Computed values

Formula	Space group	Case	Theory	Remark	Work function φ [eV]
Pt3Cu2(0001) slab	R-3m	film 10.8 angstroms in thickness	PBEsol	-	5.84
V3W3Mo2(010) slab	Immm	film 8.7 angstroms in thickness	r2SCAN	-	4.74
WSTe(001) slab	F-43m	film 15.2 angstroms in thickness	PBEsol	-	4.80
BaCoNiP2	-	(100) surface slab, roughly 8 Å in thickness, outermost Ba sites occupied by Sr	rev-vdW-DF2	-	4.11
Ba2SrMg(110) slab	P4/mmm	film 18.3 angstroms in thickness	HSE06	doubtful: the differences between the cells may be largely numerical noise or rounding	2.53
YAlSi(110) slab	I4_1md	film 7.2 angstroms in thickness	r2SCAN+SOC	-	3.90
TiAuAl	I4mm	(110) surface, 6.2 Å film	AM05	-	4.04
hexagonal Ni3In(0001) slab	-	film 4.2 angstroms in thickness	r2SCAN+SOC	-	4.59
CaAgGa4(110) slab	C2/m	film 15.3 angstroms in thickness	HSE06	-	3.81
Zr2Zn3(100) slab	P4/mbm	film 12.9 angstroms in thickness	PBEsol	-	3.43
Ti3Pd3Ge2Si	-	(10-10) surface slab, ~11 Å thick, indexed on the ordered crystal's axes	HSE06	-	3.62
Y3Ge2	P4/mbm	(101) surface, 7.3 Å film	PBEsol	-	3.21
RuRh2Pt	I-4m2	(100) surface, 9.5 Å film	r2SCAN+SOC	-	5.19
Hf4SiP(101) slab	P4/mcc	film 4.0 angstroms in thickness	PBEsol	-	3.59
Ta3Cr(110) slab	P4/mmm	film 8.9 angstroms in thickness	HISS+SOC	-	4.90
Y4ZnGa3(010) slab	Imm2	film 10.7 angstroms in thickness	HISS	-	3.45
BaAu3Ge	I4mm	(100) surface, 4.7 Å film	AM05	-	3.00
Ag2Cu(110) slab	Fmmm	film 7.6 angstroms in thickness	BEEF-vdW	-	4.38
YPtPdIn	F-43m	(110) surface, 7.1 Å film	HSE06	-	3.72
Rb2LaOsO6(110) slab	Fm-3m	film 9.0 angstroms in thickness	optB88-vdW	-	3.82
Sr3Al2Ge2	-	(010) surface slab, roughly 7 Å in thickness, outermost Al sites occupied by Sn	r2SCAN	-	3.43
ScCl	R-3m	sheet, 3 layers	rev-vdW-DF2	-	4.63
Ti3Cu2O(001) slab	P4_132	film 8.3 angstroms in thickness	r2SCAN+rVV10	-	3.92
VIr2Zn(110) slab	P4/mmm	film 7.9 angstroms in thickness	rev-vdW-DF2	-	5.21